Computed values

crystal  system  method  remark  result
Mo(C2H5)Cp2Cl adsorbed on Mo(110)  -  rev-vdW-DF2  some starts fell apart, so it may be short-lived  C-H bond length within the adsorbate 1.15 Å; Mo-Cl bond length within the adsorbate 2.65 Å
Ru(C2H5)Cl3 adsorbed on the Al-terminated RuAl(100) surface  -  rev-vdW-DF2  -  C-H bond length within the adsorbate 1.16 Å; longest Ru-Cl bond length within the adsorbate 2.54 Å
SiH3CH3* on Si-terminated t-WSi2(112)  -  rev-vdW-DF2  -  C-H bond length within the adsorbate 1.10 Å; C-Si bond length within the adsorbate 1.88 Å; longest Si-H bond length within the adsorbate 1.50 Å
CH3F adsorbed on Si-terminated tetragonal MoSi2(112)  -  rev-vdW-DF2  -  C-H bond length within the adsorbate 1.10 Å; C-F bond length within the adsorbate 1.41 Å
Al(CH3CH(CH2)CH3)2(2,4-pentanedionate) adsorbed on a (110)-oriented CoAl substrate with a mixed Al/Co terminating layer  acac: acetylacetonate  rev-vdW-DF2  -  C-H bond length within the adsorbate 1.17 Å; longest Al-O bond length within the adsorbate 1.86 Å; longest C-O bond length within the adsorbate 1.47 Å